Calculated properties

lutetium iron hydride (LuFeH$_{5}$) in No. 63 by DFT-r2SCAN → n(Lu 5d) per atom summed over filled states 2.0, Lu 5d-band center vs. VBM (occupied states) -3.97 eV, n(Lu 4f) per atom summed over filled states 14, Lu 4f-band center vs. VBM (occupied states) -4.31 eV, n(Fe 3d) per atom summed over filled states 7.1, Fe 3d-band center vs. VBM (occupied states) -1.22 eV
intermetallic La$_{2}$PtZn$_{2}$ in No. 12 by DFT-r2SCAN → n(La 5d) per atom summed over filled states 2.4, occupied La 5d band center relative to the Fermi level -2.04 eV, n(La 4f) per atom summed over filled states 0.2, occupied La 4f band center relative to the Fermi level -1.76 eV, n(Pt 5d) per atom summed over filled states 9.0, occupied Pt 5d band center relative to the Fermi level -3.50 eV
La5 S1 Sb4 in No. 71 by r2SCAN+rVV10 → n(La 5d) per atom summed over filled states 2.0, n(La 4f) per atom summed over filled states 0.2, occupied La 4f band center relative to the Fermi level -1.83 eV, n(Sb 5s) per atom summed over filled states 1.5, occupied Sb 5s band center relative to the Fermi level -8.98 eV, n(Sb 5p) per atom summed over filled states 3.7
iron chromium oxide (FeCrO$_{3}$) in No. 148 by r2SCAN+U → n(Fe 3d) per atom summed over filled states 5.7, Fe 3d-band center vs. VBM (occupied states) -6.13 eV, n(Cr 3d) per atom summed over filled states 4.1, Cr 3d-band center vs. VBM (occupied states) -2.28 eV, n(O 2p) per atom summed over filled states 5.1, O 2p-band center vs. VBM (occupied states) -3.62 eV
La2MgIr4Si3 in P-4m2 by DFT-r2SCAN → n(Si 3p) per atom summed over filled states 2.9, occupied Si 3p band center relative to the Fermi level -4.06 eV
O12 P4 Rb1 Tm1 in No. 14 by DFT-r2SCAN → n(O 2p) per atom summed over filled states 5.0, O 2p-band center vs. VBM (occupied states) -2.68 eV
Ba4 Bi3 O12 Sb1 in No. 12 by DFT-r2SCAN → n(Sb 5s) per atom summed over filled states 0.7, Sb 5s-band center vs. VBM (occupied states) -8.33 eV, n(Sb 5p) per atom summed over filled states 1.1, Sb 5p-band center vs. VBM (occupied states) -5.02 eV, n(O 2p) per atom summed over filled states 5.2, O 2p-band center vs. VBM (occupied states) -2.76 eV
Cu13Zn3 in P-6m2 by DFT-r2SCAN → n(Cu 3d) per atom summed over filled states 9.8, occupied Cu 3d band center relative to the Fermi level -3.16 eV, n(Zn 3d) per atom summed over filled states 10, occupied Zn 3d band center relative to the Fermi level -7.70 eV
La2ScHfPt2 in Ibam by DFT-r2SCAN → n(La 5d) per atom summed over filled states 2.3, occupied La 5d band center relative to the Fermi level -1.53 eV, n(La 4f) per atom summed over filled states 0.1, occupied La 4f band center relative to the Fermi level -1.84 eV, n(Sc 3d) per atom summed over filled states 1.8, occupied Sc 3d band center relative to the Fermi level -2.02 eV
CaCuAg2Al2 in Cmmm by DFT-r2SCAN → n(Cu 3d) per atom summed over filled states 9.8, occupied Cu 3d band center relative to the Fermi level -3.35 eV, n(Ag 4d) per atom summed over filled states 9.8, occupied Ag 4d band center relative to the Fermi level -5.50 eV, n(Al 3p) per atom summed over filled states 2.8, occupied Al 3p band center relative to the Fermi level -3.10 eV
CdBeSe2 in Pmn21 by DFT-r2SCAN → n(Cd 4d) per atom summed over filled states 10, Cd 4d-band center vs. VBM (occupied states) -8.21 eV, n(Se 4p) per atom summed over filled states 4.8, Se 4p-band center vs. VBM (occupied states) -2.61 eV
thallium indium gallium fluoride (TlIn$_{2}$GaF$_{6}$) in No. 148 by DFT-r2SCAN → n(F 2p) per atom summed over filled states 5.6, F 2p-band center vs. VBM (occupied states) -4.39 eV
bismuth copper vanadium oxide (Bi$_{4}$Cu$_{3}$V$_{2}$O$_{14}$) in No. 2 by r2SCAN+U → n(Bi 6s) per atom summed over filled states 1.8, Bi 6s-band center vs. VBM (occupied states) -8.41 eV, n(Bi 6p) per atom summed over filled states 1.3, Bi 6p-band center vs. VBM (occupied states) -3.73 eV, n(Cu 3d) per atom summed over filled states 9.2, Cu 3d-band center vs. VBM (occupied states) -3.49 eV
Am1 O8 P2 V1 in No. 12 by r2SCAN+U → n(Am 6d) per atom summed over filled states 1.0, Am 6d-band center vs. VBM (occupied states) -5.18 eV, n(Am 5f) per atom summed over filled states 6.2, Am 5f-band center vs. VBM (occupied states) -0.80 eV, n(V 3d) per atom summed over filled states 3.1, V 3d-band center vs. VBM (occupied states) -2.28 eV
yttrium manganese carbide (Y$_{3}$Mn$_{2}$C$_{6}$) in No. 176 by DFT-r2SCAN → n(Y 4d) per atom summed over filled states 1.9, occupied Y 4d band center relative to the Fermi level -3.80 eV, n(Mn 3d) per atom summed over filled states 5.7, occupied Mn 3d band center relative to the Fermi level -2.71 eV, n(C 2p) per atom summed over filled states 3.2, occupied C 2p band center relative to the Fermi level -5.29 eV
barium phosphide (BaP) in No. 12 by r2SCAN+rVV10 → n(Ba 5p) per atom summed over filled states 6.0, Ba 5p-band center vs. VBM (occupied states) -13.96 eV, n(P 3p) per atom summed over filled states 4.5, P 3p-band center vs. VBM (occupied states) -2.61 eV
intermetallic LaScIn$_{2}$ in No. 123 by DFT-r2SCAN → n(La 5d) per atom summed over filled states 2.3, occupied La 5d band center relative to the Fermi level -1.75 eV, n(La 4f) per atom summed over filled states 0.1, occupied La 4f band center relative to the Fermi level -1.00 eV, n(Sc 3d) per atom summed over filled states 1.8, occupied Sc 3d band center relative to the Fermi level -1.62 eV
intermetallic Pd$_{14}$AgAl in No. 38 by DFT-r2SCAN → n(Pd 4d) per atom summed over filled states 9.3, occupied Pd 4d band center relative to the Fermi level -2.52 eV, n(Ag 4d) per atom summed over filled states 9.8, occupied Ag 4d band center relative to the Fermi level -4.63 eV, n(Al 3p) per atom summed over filled states 2.0, occupied Al 3p band center relative to the Fermi level -3.91 eV
ThNiAs in I41md by DFT-r2SCAN → n(Th 6d) per atom summed over filled states 2.8, occupied Th 6d band center relative to the Fermi level -2.85 eV, n(Th 5f) per atom summed over filled states 0.6, occupied Th 5f band center relative to the Fermi level -2.01 eV, n(Ni 3d) per atom summed over filled states 8.9, occupied Ni 3d band center relative to the Fermi level -2.14 eV
CoNiIr in C2/m by DFT-r2SCAN → n(Co 3d) per atom summed over filled states 7.7, occupied Co 3d band center relative to the Fermi level -2.90 eV, n(Ni 3d) per atom summed over filled states 8.8, occupied Ni 3d band center relative to the Fermi level -2.21 eV, n(Ir 5d) per atom summed over filled states 8.0, occupied Ir 5d band center relative to the Fermi level -3.51 eV
intermetallic La$_{14}$ScAl in No. 123 by DFT-r2SCAN → n(Al 3p) per atom summed over filled states 2.0, occupied Al 3p band center relative to the Fermi level -1.28 eV
intermetallic Mg$_{3}$ZrAg$_{4}$ in No. 123 by DFT-r2SCAN → n(Zr 4d) per atom summed over filled states 3.2, occupied Zr 4d band center relative to the Fermi level -1.63 eV, n(Ag 4d) per atom summed over filled states 9.8, occupied Ag 4d band center relative to the Fermi level -5.29 eV
ErWO4Cl in C2/m by DFT-r2SCAN → n(Cl 3p) per atom summed over filled states 5.5, Cl 3p-band center vs. VBM (occupied states) -1.08 eV
Sc3Ir4Al8 in Fm-3m by DFT-r2SCAN → n(Sc 3d) per atom summed over filled states 1.9, occupied Sc 3d band center relative to the Fermi level -2.28 eV, n(Ir 5d) per atom summed over filled states 8.2, occupied Ir 5d band center relative to the Fermi level -3.30 eV, n(Al 3p) per atom summed over filled states 2.3, occupied Al 3p band center relative to the Fermi level -3.90 eV